Calculated properties

1. amorphous mixed oxide of indium, gallium and zinc in the atomic proportions 3:1:2, Zn atom (bonded to 4 O; 3.00 Å from the defect) at interstitial H (charge +1; as a hydroxyl; nearest metals Zn at 2.3 Å, Zn at 2.4 Å, In at 2.6 Å, In at 2.6 Å and In at 2.8 Å): r²SCAN (remark: such values missed their lab check; a learned potential made the glass) C_Q (e²qQ/h) of ⁶⁷Zn 28.1 MHz, asymmetry parameter of the nuclear quadrupole interaction 0.12